DFT results

amorphous 2:1:1 indium-gallium-zinc oxide, O atom (bonded to 2 In and 2 Zn; 3.48 Å from the defect) at interstitial H (charge -1; as H on metal; nearest metals Zn at 1.7 Å, In at 1.9 Å, In at 2.6 Å, Zn at 2.7 Å and In at 3.0 Å) by HSE06 on r²SCAN geometries (remark: such values missed their lab check; a learned potential made the glass; usually not the lowest form at this charge) => quadrupole coupling C_Q of ¹⁷O -2.31 MHz
amorphous 2:2:1 indium-gallium-zinc oxide, O atom (bonded to 3 Ga at 1.86 to 1.98 Å), melt-quench model no. 8, without defects by r²SCAN with semicore states (remark: such values missed their lab check; a learned potential made the glass) => quadrupole coupling C_Q of ¹⁷O 4.50 MHz